First-principles data

Cu diffusion along the Σ11 (113)[1-10] symmetric tilt grain boundary in fcc Ir was studied in DFT (PBEsol) (remark: the same calculation in r2SCAN missed its lab check), where its relative energy of substitutional Cu, referenced to the most stable Cu state there equals 0.00 eV and its energy difference between the substitutional Cu–vacancy pair on Ir sites and the most stable state of Cu there equals 1.63 eV.